Calculated properties

crystal  system  theory  remark  isotropic ¹⁷⁵Lu hyperfine coupling a [MHz]  axial ¹⁷⁵Lu hyperfine coupling b (A∥ = a + 2b) [MHz]
monoclinic HfO2  Sn–Lu defect pair (Sn(Hf)–Lu(Hf)), charge 0, spin 1/2, about C1 symmetry, nucleus: Lu with 7 O at 2.13 to 2.39 Å, part of the defect, 4.5 Å from the atom with the most spin  r2SCAN on HSE06 geometries  the isotropic part lacks core polarization  53.9  16.2